Q: What does hybrid DFT (HSE06) give for K5SnP3 (potassium tin phosphide) (P21/c)?
A: The calculated energy band gap is 1.77 eV.